{"formula": "FeCo2PdB4", "sg": "Pm", "xc": "PET-OMat-S (machine-learned potential)", "formation enthalpy [eV per atom]": -0.22}
{"formula": "tetragonal AlYN2", "sg": "P4/mmm", "xc": "PET-MAD-S 1.6+D3(BJ) (machine-learned potential)", "formation enthalpy [eV per atom]": -1.31}
{"formula": "trigonal PbCdAu3", "sg": "P3m1", "xc": "PET-OMAD-S (machine-learned potential)", "formation enthalpy [eV per atom]": -0.04}
{"formula": "hexagonal Cr2VBa3O9", "sg": "P63/mmc", "xc": "PBE+U", "formation enthalpy [eV per atom]": -2.72}
{"formula": "MoWS2Te2", "case": "2D slab", "xc": "DFT-PBEsol", "formation enthalpy [eV per atom]": -0.48}
{"formula": "monoclinic NbTa2C3", "sg": "C2/m", "xc": "DFT (LDA)", "remark": "doubtful: it includes the strain energy of another functional's geometry", "formation enthalpy [eV per atom]": -0.66}
{"formula": "orthorhombic BAlAsSb", "sg": "Pmm2", "xc": "DFT-PBEsol", "remark": "doubtful: it includes the strain energy of another functional's geometry", "formation enthalpy [eV per atom]": 0.19}
{"formula": "orthorhombic In2Sc2YN5", "sg": "Cmcm", "xc": "DFT-PBE", "remark": "doubtful: it includes the strain energy of another functional's geometry", "formation enthalpy [eV per atom]": -0.91}
{"formula": "Cu2Ga2SSe3", "case": "sheet", "xc": "DFT-PBE", "formation enthalpy [eV per atom]": -0.27}
{"formula": "orthorhombic TiHfN", "sg": "Pmn21", "xc": "rSCAN", "remark": "doubtful: it includes the strain energy of another functional's geometry", "formation enthalpy [eV per atom]": -1.43}
{"formula": "hexagonal ReTaS2Te2", "sg": "P-6m2", "xc": "PBE+D3(BJ)", "formation enthalpy [eV per atom]": -0.53}
{"formula": "alpha-PbO2-type germanium dioxide", "xc": "DFT (r2SCAN)", "remark": "doubtful: it includes the strain energy of another functional's geometry", "formation enthalpy [eV per atom]": -1.77, "expt.": "GeO2 (phase not stated): formation enthalpy -535 kJ/mol"}
{"formula": "monoclinic V2TiWO8", "sg": "C2/m", "xc": "LAK", "remark": "doubtful: it includes the strain energy of another functional's geometry", "formation enthalpy [eV per atom]": -2.80}
{"formula": "trigonal SnPb3C2", "sg": "P-3m1", "xc": "PET-OMat-S (machine-learned potential)", "remark": "doubtful: it relaxed to a cell whose proportions differ from the given one's by over 8%", "formation enthalpy [eV per atom]": 0.86}
{"formula": "monoclinic ordered SiTe0.5S1.5", "sg": "C2", "xc": "AM05", "formation enthalpy [eV per atom]": -0.46}
{"formula": "cubic GaV2Mg3", "sg": "Fd-3m", "xc": "DFT-PBE", "formation enthalpy [eV per atom]": 0.05}
{"formula": "CuVSeTe", "sg": "Pmm2", "xc": "rev-vdW-DF2", "formation enthalpy [eV per atom]": -0.22}
{"formula": "tetragonal Pd2SnLa", "sg": "P4/mmm", "xc": "DFT-PBE", "formation enthalpy [eV per atom]": -0.66}
{"formula": "YCuAl", "sg": "P-62m", "xc": "DFT-PBE", "remark": "doubtful: it includes the strain energy of another functional's geometry", "formation enthalpy [eV per atom]": -0.47}
{"formula": "rhombohedral Al2GaScO6", "sg": "R3", "case": "R3-type order, 38% pairs of dissimilar atoms", "xc": "DFT-PBEsol", "formation enthalpy [eV per atom]": -2.94}
{"formula": "cubic Al3S4", "sg": "Fd-3m", "xc": "DFT-PBE", "remark": "doubtful: it includes the strain energy of another functional's geometry", "formation enthalpy [eV per atom]": -0.91}
{"formula": "Ge4SnS3Te2", "sg": "I4mm", "xc": "DFT (LDA)", "remark": "doubtful: it includes the strain energy of another functional's geometry", "formation enthalpy [eV per atom]": -0.18}
{"formula": "tetragonal TaScBa2O6", "sg": "P4/mmm", "xc": "DFT (LDA)", "formation enthalpy [eV per atom]": -3.54}
{"formula": "cubic NiIrRuCu", "sg": "F-43m", "xc": "PET-OMat-S (machine-learned potential)", "formation enthalpy [eV per atom]": 0.28}